Calculated properties

Within hybrid DFT (HSE06), an Al(Zn) center in rhombohedral F6ReZn (R-3, rhombohedral) (sublattice concentration 1/4) (remark: doubtful: it includes the strain energy of another functional's geometry) is found to have a substitution energy E_sub of -1.64 eV.